Simulation summary

Within PBEsol, neutral interstitial selenium in rhombohedral Y4TeSe2 (space group R-3m) (28-atom supercell, referenced to the pure elements) is found to have a defect formation energy of -3.43 eV.